First-principles data

SrSi (strontium monosilicide) (Cmcm, #63) by DFT-r2SCAN → ΔE_f -0.5 eV per atom
La₂YbH₈ (Immm, #71) by DFT-r2SCAN → interband imaginary permittivity ε″ at 0.5 eV 5.3, interband imaginary permittivity ε″ at 0.75 eV 3.0, interband imaginary permittivity ε″ at 1 eV 2.4, interband imaginary permittivity ε″ at 1.25 eV 2.5, interband imaginary permittivity ε″ at 1.5 eV 2.8, interband imaginary permittivity ε″ at 2 eV 2.0
Na₃In₃TeS₈ (R-3m, #166) by DFT-r2SCAN → modulus of the indium nuclear quadrupole coupling e²Qq/h 20.1 MHz, highest In NQR frequency 3.12 MHz, zz component of the Te electric-field-gradient tensor in its principal axis system 0.063 ×10²¹ V/m², EFG asymmetry (Te) 0.00
CaZrNi₂ (P4/mmm, #123) by DFT-r2SCAN → plasma energy ħω_p 4.34 eV, Fermi-surface rms average of v_F 4.58 ×10⁵ m/s, product of electrical resistivity ρ and carrier mean free path λ 12.6 ×10⁻¹⁶ Ω m², plasma frequency along the direction where it is lowest 3.49 eV, maximum plasma energy ħω_p 4.71 eV, ρλ product along the best axis 11.3 ×10⁻¹⁶ Ω m²
Sc₂CuAuSn₂ (Pm, #6) by DFT-r2SCAN → avg. Bader charge (Sc) 1.60 e, avg. Bader charge (Cu) -0.92 e, avg. Bader charge (Au) -1.64 e, avg. Bader charge (Sn) -0.32 e
Li₃AsSe₄ (Pmn2₁, #31) by DFT-HSE06 → calculated E_gap 2.4 eV
Rb₂SnTe₅ (I4/mcm, #140) by r2SCAN+rVV10 → zz component of the Sn electric-field-gradient tensor in its principal axis system -3.51 ×10²¹ V/m², EFG asymmetry (Sn) 0.01
NaAg₂HfF₈ (P2/m, #10) by DFT-HSE06 → calculated smallest direct band-gap energy E_g,dir 1.17 eV, calculated band gap including spin-orbit coupling 1.16 eV
Pd₆Au₃Al (P2₁/m, #11) by DFT-r2SCAN → average volume of palladium atoms by Bader partitioning 16.1 Å^3, average volume of gold atoms by Bader partitioning 17.6 Å^3, average volume of aluminum atoms by Bader partitioning 5.9 Å^3
Sr₂SbO₂Se₂ (C2/m, #12) by DFT-r2SCAN → R(450 nm) 24 %, R(550 nm) 26 %, R(633 nm) 24 %, R(650 nm) 24 %
RbLiRuO4 (P63) by DFT-HSE06 → calculated smallest direct band-gap energy E_g,dir 2.67 eV
CaAgP (Pnma) by DFT-r2SCAN → first-order pressure coefficient of the electronic gap 33.1 meV/GPa, calculated hydrostatic deformation potential of the gap (dE_g/dlnV) -2.41 eV, calculated derivative of the smallest direct gap with respect to ln V -2.84 eV, bulk modulus B 72.7 GPa
K3Ca2MoO6 (C2/m) by r2SCAN+U → avg. Bader charge (K) 0.81 e, avg. Bader charge (Ca) 1.55 e, avg. Bader charge (Mo) 2.59 e, avg. Bader charge (O) -1.35 e
MnNbMoO₆ (P4₂nm, #102) by r2SCAN+U shifted to the HSE06 gap → refractive index for 589 nm light polarised normal to the c axis 3.59, real part of the refractive index for E ∥ c at 589 nm 2.64
SrCu2In3 (Cmcm) by DFT-r2SCAN → DOS at E_F 0.21 per eV per atom
NaLaP4O12 (P21/c) by DFT-r2SCAN → G-modulus 31.2 GPa, tensile modulus 76.5 GPa, Poisson's coefficient ν 0.23, ρ 3.28 g/cm3, bulk modulus B 46.1 GPa, universal anisotropy index A^U 0.27
BaPd₃Ga (Cm, #8) by DFT-r2SCAN → avg. Bader charge (Ba) 1.24 e, avg. Bader charge (Pd) -0.54 e, avg. Bader charge (Ga) 0.39 e
A-site-ordered perovskite YCu₃Mn₄O₁₂ (Im-3, #204) by r2SCAN+U → EFG asymmetry (Mn) 0.00, modulus of the manganese nuclear quadrupole coupling e²Qq/h 9.78 MHz, highest Mn NQR frequency 2.93 MHz, zz component of the O electric-field-gradient tensor in its principal axis system -8.13 ×10²¹ V/m², EFG asymmetry (O) 0.80, modulus of the oxygen nuclear quadrupole coupling e²Qq/h 5.03 MHz
BaTi2Nb2O6 (P4/mmm) by r2SCAN+U → avg. Bader charge (Ba) 1.60 e, avg. Bader charge (Ti) 1.95 e, avg. Bader charge (Nb) 1.24 e, avg. Bader charge (O) -1.33 e
Pt₂Cu₂ZnGa₂ (C2/m, #12) by DFT-r2SCAN → elastic stiffness C44 51.2 GPa, elastic stiffness C55 49.0 GPa, elastic stiffness C66 77.2 GPa, elastic stiffness C15 -23.4 GPa, elastic stiffness C25 19.0 GPa, elastic stiffness C35 2.6 GPa
C₅H₉NO₃ (P2₁/c, #14) by r2SCAN+rVV10 → zz component of the N electric-field-gradient tensor in its principal axis system -8.06 ×10²¹ V/m², EFG asymmetry (N) 0.27, modulus of the nitrogen nuclear quadrupole coupling e²Qq/h 3.98 MHz, highest N NQR frequency 3.25 MHz
BaCr₂AsO₁₀ (P-1, #2) by DFT-r2SCAN → density of states effective mass for electrons 12 m₀, N_C (300 K) 1.1e+21 per cm³, energy difference between the first and second conduction bands 0.01 eV, effective hole mass 31 m₀, DOS effective mass m*_DOS (holes) 17 m₀, N_V (300 K) 1.7e+21 per cm³
Na₃H₂I (Immm, #71) by DFT-r2SCAN → effective hole mass parallel to b 1.2 m₀, a-axis hole effective mass 2.2 m₀, hole effective mass along c 4.0 m₀
Zr₃Rh₄In (Pmma, #51) by DFT-r2SCAN → interband imaginary permittivity ε″ at 0.5 eV 74, interband imaginary permittivity ε″ at 0.75 eV 38, interband imaginary permittivity ε″ at 1 eV 31, interband imaginary permittivity ε″ at 1.25 eV 25, interband imaginary permittivity ε″ at 1.5 eV 18, interband imaginary permittivity ε″ at 2 eV 13
TiTa₂Te₄Se₂ (P3m1, #156) by r2SCAN+rVV10 → average volume of titanium atoms by Bader partitioning 10.4 Å^3, average volume of tantalum atoms by Bader partitioning 15.8 Å^3, average volume of tellurium atoms by Bader partitioning 33.3 Å^3, average volume of selenium atoms by Bader partitioning 31.9 Å^3
BaCu₂Sn (R-3m, #166) by DFT-r2SCAN → 5p-projected electron count per Ba site in the occupied bands 6.0, Ba 5p-band center vs. E_F (occupied states) -14.28 eV, 3d-projected electron count per Cu site in the occupied bands 9.8, Cu 3d-band center vs. E_F (occupied states) -3.28 eV, 5s-projected electron count per Sn site in the occupied bands 1.5, Sn 5s-band center vs. E_F (occupied states) -8.04 eV
CaCuZn₆ (P4/mmm, #123) by DFT-r2SCAN → volume 17 Å³/atom
ScHf₂ZrAs₄ (P2/m, #10) by DFT-r2SCAN → volume 20 Å³/atom
La₃RuPd₂ (P4/mmm, #123) by DFT-r2SCAN → average volume of lanthanum atoms by Bader partitioning 21.7 Å^3, average volume of ruthenium atoms by Bader partitioning 25.8 Å^3, average volume of palladium atoms by Bader partitioning 26.2 Å^3
Na₆PtAs₂ (R-3m, #166) by DFT-r2SCAN → ΔE_f -0.5 eV per atom
BiI₂Br (C2/m, #12) by r2SCAN+rVV10 shifted to the HSE06 gap → zero-frequency electronic refractive index 2.47, high-frequency relative permittivity 6.11, refractive index at 589 nm 2.70, double refraction at long wavelengths 0.169, refractive-index anisotropy at 589 nm 0.251, Abbe's number 8.0
Li₂MnS₂ (Ibam, #72) by DFT-r2SCAN → modulus of the manganese nuclear quadrupole coupling e²Qq/h 32.8 MHz, highest Mn NQR frequency 9.80 MHz, zz component of the S electric-field-gradient tensor in its principal axis system -3.11 ×10²¹ V/m², EFG asymmetry (S) 0.34, modulus of the sulfur nuclear quadrupole coupling e²Qq/h 5.22 MHz, highest S NQR frequency 2.66 MHz